DFT results

PBEsol ΔSCF on r²SCAN geometries run on monoclinic InGaZnO4 (space group P2/m, No. 10), oxygen-site nitrogen next to oxygen-site fluorine, Ga and Zn ordered in rows, charge 0, on the O site with 2 Ga at 1.88 to 2.15 Å and 2 Zn at 1.97 Å and the O site with 2 Ga at 1.89 to 1.90 Å and 2 Zn at 1.99 to 2.34 Å, atom: N with 2 Ga at 1.86 to 1.90 Å and 2 Zn at 1.96 to 2.02 Å, part of the defect (remark: such values missed their lab check) finished: N 1s core-level binding energy shift relative to substitutional N on the O site in charge state -1 = 0.70 eV
ωB97X-D3(BJ) run on gaseous IrCl3⁻, doublet, anion of: iridium trichloride (remark: a ground state's spin is unsure) finished: minimum center–ligand bond length r(Ir–Cl) = 2.247 Å, longest Ir–Cl distance from the central atom to a ligand = 2.275 Å, smallest angle subtended at iridium by two bonded chlorine atoms = 95 deg, largest chlorine–iridium–chlorine bond angle = 169 deg